Simulation summary

[SOGGA] monoclinic Na4SiGeO6 (Cm, No. 8), 1 + 1 superlattice: static εr = 5.8